crystal; symmetry; system; theory; remark; result
monoclinic Co3Mn3S2O4; C2/m; -; GGA-PBE; -; "density of states within about 0.4 eV of the Fermi level 0.765 states/eV per atom; spin polarisation near the Fermi level -24.68 %; largest spin moment on one atom 2.480 μB"
In2AlN2As; Pm; -; GGA-PBEsol; -; density of states within about 0.4 eV of the Fermi level 0.118 states/eV per atom
orthorhombic TaAgS3; Cmcm; P replacing S (4-fold site), x_P = 16.7%; GGA-PBE; doubtful; density of states within about 0.4 eV of the Fermi level 0.251 states/eV per atom
trigonal VWS2Te2; P3m1; -; vdW-DF; -; "density of states within about 0.4 eV of the Fermi level 0.323 states/eV per atom; spin polarisation near the Fermi level -23.83 %; largest spin moment on one atom 0.688 μB"
rhombohedral InAgTe2; R-3m; Zn replacing In, substitution level 1/7; GGA-PBEsol; -; density of states within about 0.4 eV of the Fermi level 0.482 states/eV per atom
orthorhombic AlZrHf2; Pmm2; -; r²SCAN; -; density of states within about 0.4 eV of the Fermi level 0.851 states/eV per atom
hexagonal MoZrS4; P-6m2; Cl replacing S (next to 3 Zr), substitution level 1/16; DFT-LDA; doubtful; density of states within about 0.4 eV of the Fermi level 0.274 states/eV per atom
Ta2NbRu9; Cmmm; Pt substituting for Ru (site 2 of 4), 11.1% Pt; TPSS; -; density of states within about 0.4 eV of the Fermi level 0.977 states/eV per atom